| Formula | Space group | Case | Method | Remark | Result |
|---|---|---|---|---|---|
| Co | Fm-3m | complex formed by two interstitial nitrogen atoms, 108-site supercell, N–N distance 4.96 Å, no shared host neighbors, each N coordinated by 6 Co | RPBE on rescaled r2SCAN geometries | not checked against measurements | binding energy (positive if they attract) -0.005 eV |
| Si(111) surface with each outermost Si atom capped by one Cl atom | - | surface Si atom (bonded to 3 Si, and to O of the adsorbate; 2.8 Å below the adsorbate-free surface's top heavy atom) beside reacted H2O2 (split into H2O (with no bond to the surface) and O (on Si)), adsorbed at a surface density of 0.87 × 10¹⁴ per cm² | r2SCAN+rVV10 | other products may be lower | shortest bond length Si-Si 2.31 Å; longest bond length Si-Si 2.36 Å; bond length Si-O (to the adsorbate) 1.63 Å |
| h-BN | P63/mmc | C on B's site next to Mg on B's site, at the measured lattice, charge 0, C1 symmetry, local vibrational mode: the only one, mainly a stretch of N-C | HSE06 hybrid DFT | may lie within the host's longitudinal optical band | harmonic wavenumber 1622 cm-1 |
| a-In–Ga–Zn–O with cation ratio In:Ga:Zn = 2:1:2 | - | O atom (bonded to 2 In and 2 Zn; 3.37 Å from the defect) at an O vacancy holding one H (charge +1; as H on metal; the missing O was bonded to 1 Ga and 3 Zn; nearest metals Zn at 2.0 Å, Zn at 2.2 Å, Ga at 2.3 Å, Zn at 2.7 Å and Zn at 3.3 Å) | r2SCAN meta-GGA | such values missed their lab check; a learned potential made the glass | quadrupole coupling C_Q of ¹⁷O -1.19 MHz; field-gradient asymmetry η 0.84 |
| NbAs | I4_1md | substrate-free layer, 1.13 nm thick, parallel to the (112) plane, thickness: 10 atomic layers, non-equivalent faces, top termination: Nb, top-side adsorbate: Cl (ordered, 3.2 atoms/nm²), T = 300 K, J ∥ [1-10], projection: atomic spheres | r2SCAN meta-GGA | magnetic here, unlike the bulk, perhaps spuriously; functionals differ widely on its moments; very sensitive to the Fermi level | share of the ballistic conductance (on the adsorbed Cl) 1.0 %; share of the ballistic conductance (layer 1 from the top, Nb) 33.1 %; share of the ballistic conductance (layer 2 from the top, As) 4.3 %; share of the ballistic conductance (layer 3 from the top, Nb) 10.3 %; share of the ballistic conductance (layer 4 from the top, As) 1.1 %; share of the ballistic conductance (layer 5 from the top, Nb) 8.4 % |
| Co on Mo's site beside O on S's site in free-standing monolayer 2H-MoS2 | - | - | dielectric-dependent range-separated hybrid r2SCAN | such values missed their lab check | transition level above valence band (+1/0) 0.81 eV; transition level below conduction band (+1/0) 1.94 eV; transition level relative to the vacuum level (+1/0) -5.85 eV; transition level above valence band (0/-1) 1.70 eV; transition level below conduction band (0/-1) 1.06 eV; transition level relative to the vacuum level (0/-1) -4.96 eV |
| bare InN(0001)-2×2 surface with In adatoms | - | reaction C3H8(g) → CH(CH3)2* + H* (dissociative adsorption; CH(CH3)2 goes to the In adatom and H to the In rest atom) at an adatom and the nearest rest atom (bare In and bare In), 1.30 nm² supercell | r2SCAN+rVV10 | - | C-In distance at the transition state (a bond that the reaction forms) 2.54 Å; H-In distance at the transition state (a bond that the reaction forms) 2.13 Å; C-H distance at the transition state (a bond that the reaction breaks) 1.68 Å; lower bound on the transition state's imaginary frequency 1181 cm-1 |
| diffusion of the W vacancy along the (103)[010] symmetric tilt grain boundary in C11b WSi2 | - | - | r2SCAN meta-GGA | not checked against measurements | segregation energy from the same defect in bulk WSi2 (negative if bound) -0.92 eV |